compound; symmetry; system; method; volume [Å³/atom]
GaAlN2; Pm; +1.2% biaxial strain in the (010) plane; PET-MAD-S 1.6 (machine-learned potential); 11.1